Simulation summary

crystal & case & theory & remark & activation barrier from the start of the path [eV] \\
\hline
Si(100) 2×1 with both atoms of every dimer bearing one Cl & etch step F(g) → F (on the site's own Si), with the surface's Si-Si (the named bond) parted (the first reaction of F• near the Si-Si back bond of (*Si)2SiCl2; once the site has reacted with 1 Cl2), cell area 1.18 nm² & r2SCAN+rVV10 & this method missed its lab check on barriers; another bond may react more easily; includes the strain of a crowded layer; no saddle was found; semilocal DFT tends to lower or remove radicals' barriers; the barrier from the intact adsorbed state is unknown & 0.00 \\